* diffusive transport of nitrogen in the bulk of tungsten: PBEsol (remark: the same calculation in r2SCAN missed its lab check) energy of substitutional N relative to the lowest-energy N configuration there 0.80 eV, excess energy of N on an interstitial site over the most favorable N configuration there 0.00 eV
* N diffusion along the symmetric tilt grain boundary of hcp Ru with boundary plane (11-23) and tilt axis [1-100]: PBEsol (remark: the same calculation in r2SCAN missed its lab check) energy of substitutional N relative to the lowest-energy N configuration there 1.00 eV, excess energy of N on an interstitial site over the most favorable N configuration there 0.00 eV
* N grain boundary diffusion along the Σ9 (114)[1-10] symmetric tilt boundary in fcc Rh: r²SCAN (remark: this method missed its lab check) energy of substitutional N relative to the lowest-energy N configuration there 1.46 eV, excess energy of N on an interstitial site over the most favorable N configuration there 0.00 eV
* N diffusion along the coincidence interface of Cu(111) with N-terminated TiN(111), 4:3 coincidence cell, rotation angle 30°, TiN strained by -2.4% and -2.4%: r²SCAN (remark: this method missed its lab check; an idealized interface) energy of substitutional N relative to the lowest-energy N configuration there 0.16 eV, excess energy of N on an interstitial site over the most favorable N configuration there 0.00 eV
* N diffusion along the coincidence interface of Ir(111) with N-terminated WC-type TaN(0001), 16:13 coincidence cell, rotation angle 13.9°, TaN strained by 2.7% and 2.7%: r²SCAN (remark: this method missed its lab check; an idealized interface) energy of substitutional N relative to the lowest-energy N configuration there 0.48 eV
* N diffusion along the Σ13 (320)[001] symmetric tilt grain boundary in fcc Cu: PBEsol (remark: the same calculation in r2SCAN missed its lab check) energy of substitutional N relative to the lowest-energy N configuration there 0.41 eV, excess energy of N on an interstitial site over the most favorable N configuration there 0.00 eV
* N diffusion along the coincidence interface of Ru(0001) with N-terminated wurtzite AlN(000-1), 4:3 coincidence cell, rotation angle 30°, AlN strained by 0.5% and 0.5%: PBEsol (remark: the same calculation in r2SCAN missed its lab check; an idealized interface) energy of substitutional N relative to the lowest-energy N configuration there 0.16 eV, excess energy of N on an interstitial site over the most favorable N configuration there 0.00 eV